Computed values

Calculations on a bilayer of PtSSe (S-Pt-Se from the bottom) on PtSSe (Se-Pt-S from the bottom) with its upper layer shifted 5/12 of the cell's long diagonal from AcB BcA stacking (sites lettered from the bottom, anions in capitals, AcB CaB is at 1/3) with r2SCAN+rVV10 (remark: not checked against measurements) yield an energy relative to AcB CaB stacking of 15.19 meV per unit cell, an interlayer spacing between the facing atomic planes of 2.902 Å and an electrostatic potential step (vacuum above minus below) of -62.4 mV.